Computed values

Formula & Space group & Method & Energy of formation [eV/atom] & experiment \\
\hline
Sr2CuO2Br2 & I4/mmm & r2SCAN+D4 & -2.21 & - \\
layered perovskite lanthanum dititanate & P21 & vdW-DF3-opt2 & -3.58 & - \\
FeBr2 (iron dibromide) & P-3m1 & rVV10 & -0.40 & formation enthalpy = -57.15 kcal/mol (298 K) \\
La2O2Te & I4/mmm & optB88-vdW & -3.22 & - \\